First-principles data

| crystal | case | theory | remark | result |
|---|---|---|---|---|
| amorphous Ga-Zn oxide (Ga:Zn = 5:1) | Ga atom (bonded to 4 O at 1.80 to 1.89 Å) (the highest in coupling of 3 such), defect-free, quenched sample 7 | HSE06 on r2SCAN geometries | such values missed their lab check; a learned potential made the glass | ⁷¹Ga NMR quadrupolar coupling parameter C_Q 31.0 MHz |
| amorphous In-Ga-O with In:Ga = 1:5 | Ga atom (bonded to 5 O at 1.90 to 1.96 Å), quenched sample no. 8, free of defects | r²SCAN | such values missed their lab check; a learned potential made the glass | ⁷¹Ga NMR quadrupolar coupling parameter C_Q 14.6 MHz; EFG asymmetry parameter η 0.86 |
| amorphous Ga2O3 | Ga atom (bonded to 4 O; 3.48 Å from the defect) at an O vacancy (charge 0; the missing O was bonded to 3 Ga; nearest metals Ga at 1.6 Å, Ga at 1.7 Å, Ga at 1.8 Å, Ga at 3.2 Å and Ga at 3.4 Å) | r²SCAN | such values missed their lab check; a learned potential made the glass | ⁷¹Ga NMR quadrupolar coupling parameter C_Q -14.1 MHz; EFG asymmetry parameter η 0.80 |
| amorphous indium gallium zinc oxide with an atomic ratio of In:Ga:Zn = 2:3:1 | Ga atom (bonded to 4 O; 3.80 Å from the defect) at an O vacancy with one H 3.9 Å away (charge -1; as H on metal; the missing O was bonded to 1 In, 2 Ga and 1 Zn; the metals nearest to the vacant site are Zn at 1.5 Å, Ga at 1.8 Å, Ga at 2.1 Å, Zn at 2.6 Å and In at 3.6 Å) | r²SCAN | such values missed their lab check; a learned potential made the glass; metals trap two of the electrons, and in HSE06 such forms are almost never as stable as charge +1 | ⁷¹Ga NMR quadrupolar coupling parameter C_Q 17.1 MHz; EFG asymmetry parameter η 0.82 |
| amorphous Ga-Zn oxide (Ga:Zn = 2:1) | Ga atom (bonded to 5 O; to 4 O without the defect; 2.41 Å from the defect) at interstitial H (charge -1; as a hydroxyl; nearest metals Ga at 2.4 Å, Zn at 2.5 Å, Zn at 3.1 Å, Ga at 3.1 Å and Zn at 3.2 Å) | LAK on r2SCAN geometries | such values missed their lab check; a learned potential made the glass; it may ionize in a larger cell; metals trap two of the electrons | ⁷¹Ga NMR quadrupolar coupling parameter C_Q 14.4 MHz |
| amorphous Ga-Zn oxide (Ga:Zn = 1:1) | Ga atom (bonded to 4 O at 1.81 to 1.92 Å) (the 6th highest in coupling of 6 such), defect-free, quenched sample 3 | HSE06 on r2SCAN geometries | such values missed their lab check; a learned potential made the glass | ⁷¹Ga NMR quadrupolar coupling parameter C_Q -20.7 MHz |
| amorphous In-Ga oxide (In:Ga = 1:2) | Ga atom (neighbours O at 1.85, 1.87 and 1.88 Å; H at 1.60 Å; nearest metal Ga at 3.06 Å; 1.6 Å from the defect) at an O vacancy holding one H (charge +1; as H on metal; the missing O was bonded to 1 In and 2 Ga; nearest metals Ga at 1.8 Å, Ga at 1.9 Å, In at 2.1 Å, Ga at 3.0 Å and Ga at 3.3 Å) | HSE06 on r2SCAN geometries | such values missed their lab check; a learned potential made the glass | ⁷¹Ga NMR quadrupolar coupling parameter C_Q 16.5 MHz; EFG asymmetry parameter η 0.60 |
| amorphous indium gallium zinc oxide with an atomic ratio of In:Ga:Zn = 1:4:1 | Ga atom (bonded to 4 O; 3.98 Å from the defect) at an O vacancy (charge +2; the missing O was bonded to 2 Ga and 1 Zn; nearest metals Ga at 1.6 Å, Ga at 2.4 Å, Zn at 2.7 Å, Ga at 3.0 Å and Ga at 3.5 Å) | LAK on r2SCAN geometries | such values missed their lab check; a learned potential made the glass; includes a lasting rearrangement of the glass | ⁷¹Ga NMR quadrupolar coupling parameter C_Q 13.7 MHz |